geikielite (MgTiO₃), Mn replacing Mg, 1 out of 8 by DFT (r2SCAN) => calculated widest gap near the Fermi level 1.878 eV, calculated gap between filled and empty levels 1.878 eV [experiment: undoped MgTiO3 (R-3): band gap = 3.7 eV (298 K)]